Computed values

AlN, titanium dopant on an aluminum site paired with a hafnium dopant on an aluminum site, charge +1, spin 1/2, about Cs symmetry, nucleus: Al with 4 N at 1.87 to 1.91 Å, 2.96 Å from the atom with the most spin, mean of 2 alike | r2SCAN on HSE06 geometries | ²⁷Al CQ: 3.65 MHz | spin density integrated over the atom's Voronoi cell: 0.003 electrons
corundum (Al2O3), yttrium dopant on an aluminum site paired with a magnesium dopant on an aluminum site, charge +1, spin 1, about C1 symmetry, nucleus: Al with 6 O at 1.80 to 2.13 Å, 2.13 Å from the atom with the most spin | DD-PBE0 on HSE06 geometries | ²⁷Al CQ: 7.13 MHz | spin density integrated over the atom's Voronoi cell: -0.014 electrons